At the r2SCAN+U level, Cs<sub>2</sub>VF<sub>4</sub> (I4/mmm) shows a mean Bader atomic volume of cesium of 33.1 Å3, a mean Bader atomic volume of vanadium of 10.3 Å3 and a mean Bader atomic volume of fluorine of 14.5 Å3.
At the r²SCAN level, Zr<sub>3</sub>Au<sub>2</sub>Ga<sub>4</sub> (C2/m) shows a mean Bader atomic volume of zirconium of 15.3 Å3, a mean Bader atomic volume of gold of 23.6 Å3 and a mean Bader atomic volume of gallium of 17.4 Å3.